Calculated properties

When Zr2Hf2S6TeSe [Cm, #8] is calculated with DFT-LDA (remark: doubtful: it includes the strain energy of another functional's geometry), the E_mix (ref. ZrHfS3Se and ZrHfS3Te, both Cm) is -1.259 meV atom⁻¹.